non-crystalline InGaZnO₄ formed by cooling at 270 kelvin per picosecond, In atom (neighbours O at 2.04, 2.09, 2.10, 2.18 and 2.26 Å; nearest metal In at 3.13 Å; 4.93 Å from the defect) at an O vacancy (charge +1; the missing O was bonded to 2 Ga and 1 Zn; nearest metals Ga at 1.8 Å, Ga at 2.0 Å, Zn at 2.5 Å, Zn at 3.1 Å and In at 3.3 Å)
functional: HSE06 on r²SCAN geometries
remark: a learned potential made the glass; this form is never the stable one in HSE06
site-projected s spin magnetisation (PAW sphere): 0.002 electrons
p-projected spin density integrated over the atomic PAW sphere: 0.002 electrons
l = 2 spin population in the atom's PAW augmentation sphere: 0.001 electrons